First-principles data

Crystal	Symmetry	Method	Remark	Result
HgSn3Te3Se	Amm2	WC	doubtful: it includes the strain energy of another functional's geometry	ΔHf -0.2 eV/atom
SrCo2Ga2 intermetallic	I4/mmm	r2SCAN	-	average volume per atom 18 Å³ per atom